* VMo2TaS8 (Imm2), neutral S vacancy (site 3 of 4), 24-atom cell, from the pure elements: r²SCAN+rVV10 (remark: doubtful: it includes the strain energy of another functional's geometry) energy of formation 3.50 eV
* Ca5 Mg1 (P4/mmm, #123), neutral oxygen in an interstitial position (O(i)), supercell of 24 atoms: DFT (LDA) density of electronic states g(E) within roughly 0.4 eV on either side of the Fermi level 1.050 states/eV per atom
* Cd1 In1 P1 Se1, (11-20)-oriented film, ≈8-Å-thick layer with the outermost P substituted by Sb, indices in the ordered crystal's lattice basis: DFT-PBEsol calculated VBM–CBM gap 1.22 eV
* Rh2Sn3Pb (Fmm2): DFT-r2SCAN density of electronic states g(E) within roughly 0.4 eV on either side of the Fermi level 0.418 states/eV per atom, mixing energy relative to RhSn2 and RhPb2 in the I4/mcm structure 15.68 meV/atom